Simulation summary

| Formula | Space group | System | Functional | Remark | Smallest-magnitude principal value of the ²⁵Mg hyperfine tensor [MHz] | Principal value of A(²⁵Mg) with the second-largest magnitude [MHz] | ²⁵Mg HFC principal component Aii (largest in magnitude) [MHz] |
|---|---|---|---|---|---|---|---|
| MgO | Fm-3m | Na on Mg's site next to a vacancy of Mg, charge +1, spin 2, about C2v symmetry, nucleus: Mg with 6 O at 2.00 to 2.23 Å, 4.7 Å from the atom with the most spin, mean of 2 alike | DFT-HSE06 | the isotropic part lacks core polarization | 1.06 | 1.67 | 1.68 |
| monoclinic HfO2 | P21/c | Mg on Hf's site next to Ta on Hf's site, charge 0, spin 1/2, about C1 symmetry, nucleus: Mg with 6 O at 2.01 to 2.25 Å, part of the defect, 2.16 Å from the atom with the most spin | DFT-HSE06 | this charge is never the stable one; the isotropic part lacks core polarization | 1.54 | 2.28 | 2.31 |